Computed values

HSE06 gives magnesium at the hafnium position in ferroelectric orthorhombic HfO₂ (charge -1, spin 1/2, about C1 symmetry, nucleus: O with 2 Hf at 1.99 to 2.07 Å and 1 Mg at 2.15 Å, 2.67 Å from the atom with the most spin) (remark: this charge is never the stable one; the electron may be partly the host's own) a local p-channel spin population (PAW-sphere projection) of 0.032 electrons.
HSE06 predicts that Zn on Al's site next to interstitial H in alpha-Al2O3 in R-3c (charge -1, spin 1/2, about C3 symmetry, nucleus: O with 4 Al at 1.88 to 1.99 Å and 1 H at 2.04 Å, 2.04 Å from the atom with the most spin, mean of 3 alike) (remark: this charge is never the stable one) has a local p-channel spin population (PAW-sphere projection) of 0.041 electrons.